Formula; System; Method; Remark; Result
gas-phase reaction C6H5NH2 + cyclo[OSiH2OSiH2] → C6H5NHSiH2OSiH2OH; "second reactant: a molecular model of a siloxane ring of two Si; surface modeled: silica"; PBE0-D3(BJ)//ωB97X-D3(BJ); not checked against measurements; molar reaction enthalpy Δ_rH at T = 298 K -98.6 kJ mol⁻¹
gas-phase reaction Ta(NEt)(OtBu)3 → Ta(NEt)(OH)(OtBu)2 + Me2C=CH2; -; r2SCAN-D4//PBE0-D3(BJ); not checked against measurements; ΔH(298 K) of reaction 77.8 kJ mol⁻¹